{"compound": "In2GaN3", "space_group": "P-3m1", "system": "+0.75% uniaxial strain along [0001]", "method": "AM05", "theoretical band gap E_g [eV]": 0.32}
{"compound": "PdNi2Al3", "space_group": "P4/mmm", "method": "hybrid DFT (HSE06)", "theoretical band gap E_g [eV]": 0.00}